First-principles data

When BaSr4SnS6 (C2/m) is calculated with DFT (LDA) (remark: doubtful: it includes the strain energy of another functional's geometry), the energy relative to the composition-weighted average of Ba5SnS6 and Sr5SnS6 in their C2/m forms is 7.856 meV atom⁻¹.